We ran ωB97M-V//r2SCAN+rVV10 on the reaction O-H* + RuO4 → O-RuO3(OH)* on hydroxylated α-cristobalite SiO₂(101) (4.9 single silanols/nm²) (1.63 nm² of surface per supercell) (remark: not checked against measurements; its electronic state is in doubt) and found that its reaction energy (from the separated reactants to the adsorbed products) is 0.68 eV.
We ran PBEsol at r2SCAN's lattice on C on Si's site next to O on N's site in β-Si3N4 (P63/m) (charge -1, C1 symmetry, local vibrational mode: the 2nd highest of 2, mainly a stretch of Si-C, in a phonon gap) (remark: its lab check passed, but had no case like this; may lie within the host's longitudinal optical band) and found that its harmonic wavenumber is 744 cm-1.